rev-vdW-DF2 run on C₂H₂ adsorbed on the N/Ti-terminated TiN(100) surface finished: adsorption zero-point energy difference, adsorbed minus free state = 0.09 eV, Bader charge on the adsorbate (net) = -0.29 e, ΔΦ upon adsorption (1 adsorbate per 1.07 nm²) = 0.17 eV, highest harmonic wavenumber of the adsorbate = 3053 cm⁻¹
ωB97M-V//r2SCAN+rVV10 run on hydroxylated (010) surface of β-Ga₂O₃ with terminal and bridging OH densities of 5.8 and 5.8 nm⁻², respectively, reaction O-H* + SnBr4 → O-SnBr3* + HBr (first ligand exchange), surface supercell of 1.37 nm² (remark: not checked against measurements) finished: adsorption energy prior to reaction, negative for binding = -1.63 eV, energy of the separated products relative to the separated reactants = 0.02 eV, reaction energy from separated reactants to separated products, best site found = -1.01 eV, reaction energy ΔE, separated reactants → adsorbed products (before desorption) = -0.37 eV, desorption energy of the gaseous product = 0.39 eV
r2SCAN on r2SCAN+rVV10 geometries run on β-Si3N4(0001) with 6.0 F and 6.0 NH per nm², F atom (bonded to N of the surface) of reacted F2 (split into F (on N) and F (on Si)), areal coverage of 0.67 per square nanometer (remark: other products may be lower) finished: Bader charge on F in the ground state = -0.43 e
r²SCAN run on a-InZnO (In:Zn = 1:3), O atom (bonded to 1 In and 3 Zn; 3.15 Å from the defect) at an O vacancy holding two H (charge 0; as two H on metals; the missing O was bonded to 1 In and 3 Zn; nearest metals Zn at 2.1 Å, Zn at 2.1 Å, Zn at 2.3 Å, In at 2.3 Å and Zn at 3.2 Å) (remark: not checked against measurements; a learned potential made the glass; with the core hole its sign may differ) finished: initial-state O 1s core-level binding energy shift relative to the O average in the defect-free film = 0.07 eV, initial-state contribution to the O 1s binding energy shift, referenced to the same atom with no defect present = 0.03 eV
CCSD(T)//ωB97X-D3(BJ) run on gas-phase EI fragmentation pathway Mo(CO)₂(NO) + e⁻ → [Mo(CO)₂]⁺ + NO + 2e⁻ (remark: not checked against measurements; a large triples correction; spin-contaminated) finished: 0 K thermochemical limit for the reaction = 9.66 eV
ωB97M-V//ωB97X-D3(BJ) run on gas-phase dissociation GeH3(NEt2) → GeH2(NEt2) + H (remark: not checked against measurements) finished: ΔE_diss(0 K) = 3.33 eV
r²SCAN run on indium gallium zinc oxide [P2/m, #10], Al_Ga-Hf_In associate, Ga and Zn ordered in rows, charge +1, on the In site with 6 O at 2.17 to 2.23 Å, atom: O with 1 Al at 1.81 Å, 2 Zn at 2.01 to 2.02 Å and 1 Hf at 2.34 Å, 1.8 Å from the defect finished: ground-state Bader charge of O = -1.45 e, Δq_Bader(O) relative to the pristine bulk = -0.15 e
r2SCAN+rVV10 run on free-standing wurtzite (P6_3mc) AlN(0001) slab with 6 cation layers, (2×2) surface cell, OH⁻ on the positive face and H⁺ on the negative face, 3 of each added per 33 Å² (remark: not checked against measurements; sensitive to the arrangement of H; the k-mesh can miss a band edge) finished: EA (bulk band edge, positive polar face) = 0.95 eV, bulk-based EA of the negatively polarized surface = -0.66 eV